* Rb2LiAlH6 [Fm-3m], (110) surface, 8.4 Å film: TM calculated direct gap Eg,dir 2.185 eV
* TiTa2Ge6 [C222]: DFT-PBEsol ΘD (elastic) 447.6 K
* Fe3Si4 [C2/m], (0 1 0) surface, t_film = 9.0 Å: r2SCAN+rVV10 surface formation energy 2.09 J/m2
* Ge8S3Se4Te [Cm], Sb substituting for Se (site 2 of 4), 1 in 12: TASK calculated widest band gap in the vicinity of the Fermi level 0.358 eV, calculated energy gap between occupied and unoccupied states 0.000 eV
* CaMnC2O6 [R-3], Bi substituting for Ca, 1 in 4: DFT-PBEsol substitutional energy 7.01 eV
* Pt2ZnGa2 [P-3m1]: PET-MAD-S 1.6 (machine-learned potential) formation energy per atom -0.66 eV/atom
* AgGaP2SeS5 [P1]: MACE-MPA-0+D3(BJ) (machine-learned potential) Voigt–Reuss–Hill shear modulus 17.44 GPa, Young's modulus E in the Hill approximation 44.48 GPa, highest zone-center phonon frequency of the computed cell 538.9 cm-1, mixing energy relative to AgGaP2S6 and AgGaP2Se6 in the C2 structure 5.124 meV atom⁻¹, Poisson's ratio (Voigt–Reuss–Hill average) 0.276
* PdNiAu6 [I4/mmm], (100) surface, 6.0 Å film: HISS (remark: doubtful: it includes the strain energy of another functional's geometry) surface formation energy 0.69 J/m2
* ordered Ga0.5Al1.5NAs [P3m1], germanium at the arsenic position (Ge_As) (next to 4 Al), 1 of 8 replaced: MS2 (remark: doubtful: it includes the strain energy of another functional's geometry) substitutional energy 1.37 eV
* FeGeOSe [Pca21]: HSEsol (remark: not the ground state) hole effective mass mh* harmonically averaged over directions 0.578 m_e, max. atomic spin moment ms 3.423 μB
* Ba3Ga2 [P4/mbm], neutral barium vacancy defect (Vac_Ba) (15-fold site), 40-atom supercell, Ba-rich conditions: SOGGA (remark: doubtful: it includes the strain energy of another functional's geometry) defect formation enthalpy ΔHf 1.83 eV
* In3P2As [Pmm2]: PET-OMat-S (machine-learned potential) B0 54 GPa
* RbInS2 [R-3m]: DFT-r2SCAN CBM effective mass 0.23 m_e
* AlB2-type BaGa2: HISS+SOC calculated electronic band gap 0.00 eV
* NbIr3 [Pm-3m], Re substituting for Nb, 1 in 8: DFT-PBEsol substitutional energy 2.22 eV
* Sc3Si [Pnma], (0 0 1) surface, t_film = 8.4 Å: DFT-r2SCAN surface formation energy 1.44 J/m2
* ZrTaCo4 [F-43m]: DFT-HSE06 calculated electronic band gap 0.00 eV
* A15 V3Pd [Pm-3n], Ag substituting for V, 1 in 24: BEEF-vdW DOS within ~0.4 eV of EF 1.268 states/eV per atom
* RuFeIr4 [Pmmm], neutral Fe vacancy, 36-atom cell: HSE12s DOS within ~0.4 eV of EF 0.652 states/eV per atom, spin polarisation in the vicinity of the Fermi level -3.31 %, total spin magnetic moment of the cell 15.78 μB, max. atomic spin moment ms 3.811 μB
* YGaAl2 [P4/mmm]: DFT-r2SCAN volume 19.0 Å³/atom
* ordered W0.25Mo0.75S0.5Te1.5 [Pmm2], neutral sulfur-on-tellurium antisite defect (S_Te) (site 2 of 3), 24-atom cell, chemical potentials of the pure elements: rev-vdW-DF2 defect formation enthalpy ΔHf -0.95 eV
* CsTaP2O8 [C2/m], germanium at the phosphorus position (Ge_P), 1 of 6 replaced: DFT-HSE06 cell parameter a 8.971 Å, length of lattice vector b 5.297 Å, cell length c 8.913 Å, avg. dopant–NN distance (4 neighbors) 1.736 Å, ΔV/V (per-atom volumes) 0.992 %
* Y2AuSi2, film, in (100) orientation,, roughly 10 angstroms thick, using the ordered phase's crystallographic axes: DFT-PBEsol DOS within ~0.2 eV of EF 0.536 states/eV per atom
* Rh3Cu7 [C2/m], (1 1 0) surface, t_film = 10.5 Å: HISS (remark: doubtful: it includes the strain energy of another functional's geometry) surface formation energy 1.77 J/m2
* KNbO3 [Pm], rhenium at the niobium position (Re_Nb), 1 of 6 replaced: DFT-r2SCAN calculated widest band gap in the vicinity of the Fermi level 1.627 eV, calculated energy gap between occupied and unoccupied states 0.000 eV
* ordered Mg0.2Hg0.8S0.2Te0.8 [I-4m2]: DFT-PBEsol Voigt–Reuss–Hill shear modulus 12.76 GPa, Young's modulus E in the Hill approximation 34.84 GPa, C11 67.31 GPa, C12 26.35 GPa, C13 37.52 GPa, C33 50.82 GPa
* Li2CaI4 [C2/m], (1 1 0) surface, t_film = 4.3 Å: DFT (LDA) (remark: doubtful: it includes the strain energy of another functional's geometry) surface formation energy 0.23 J/m2
* Sr2Au6AgZn [C2/m], neutral gold vacancy defect (Vac_Au) (site 2 of 2), 30-atom host supercell: DFT-r2SCAN DOS within ~0.4 eV of EF 0.352 states/eV per atom
* Bi2ScAlO6 [R3]: HSE03 calculated electronic band gap 3.85 eV
* V3Ru [Fm-3m], neutral ruthenium vacancy defect (Va_Ru), 32-atom host supercell: MS0 DOS within ~0.4 eV of EF 0.890 states/eV per atom
* Pt3Ni [Pmmm], (1 1 0) surface, t_film = 4.4 Å: DFT (LDA) magnetization M 0.39 Bohr magnetons per atom
* NaCN4H3O [Pmma], phosphorus at the carbon position (P_C), 1 of 4 replaced: MS-B86bl (remark: doubtful) calculated widest band gap in the vicinity of the Fermi level 1.736 eV